{"compound": "InIrO4", "space_group": "P21/c, monoclinic", "system": "(11-1) surface plane", "method": "r2SCAN", "surface energy [J/m2]": 1.10}
{"compound": "Ga2SnTe", "space_group": "I-42d, tetragonal", "system": "start: r²SCAN", "method": "GW (G0W0@r²SCAN)", "calculated band gap [eV]": 0.63}
{"compound": "chalcopyrite copper indium telluride", "system": "neutral Cu vacancy (V_Cu)", "method": "r²SCAN+rVV10", "change of the net moment by a vacancy [μB]": 0.00}
{"compound": "terbium orthoferrite (TbFeO3)", "space_group": "Pnma, orthorhombic", "method": "r²SCANh", "remark": "4f levels left out", "band gap by r2SCANh [eV]": 3.07, "excess of the least direct gap over the band gap by r2SCANh [eV]": 0.00}
{"compound": "CaNi4O8", "space_group": "R-3m, rhombohedral", "method": "r²SCAN+U", "energy of a vacancy of O in a face [eV]": 1.08}
{"compound": "BaIn2Te4", "space_group": "Cccm, orthorhombic", "system": "Zn substitutional on In (Zn_In)", "method": "the study of a defect (r²SCAN+rVV10, against HSE06's band edges, with one trapped carrier's self-interaction removed)", "defect's formation energy in mid-gap, under the growth that favours it [eV]": 0.56}
{"compound": "Cd3Hg8Te12Ti", "space_group": "P1, triclinic", "method": "HSE06", "calculated band gap [eV]": 0.39}
{"compound": "CaHfRh4Si4", "space_group": "P4/mmm, tetragonal", "system": "(001) surface plane", "method": "r2SCAN", "surface energy [J/m2]": 1.42}
{"compound": "MgSc2Zr4O12", "space_group": "P-1", "method": "r2SCAN", "bulk modulus [GPa]": 191}
{"compound": "B4HoNb", "space_group": "Pbam, orthorhombic", "method": "r2SCAN", "formation energy [eV/atom]": -0.70}
{"compound": "Ti4MoN4", "space_group": "I4/m", "method": "r2SCAN", "net magnetic moment [μB/atom]": 0.00}
{"compound": "caesium ruthenate (Cs2RuO4)", "space_group": "Pnma, orthorhombic", "system": "(111) surface plane", "method": "r²SCAN+rVV10", "surface energy [J/m2]": 0.35}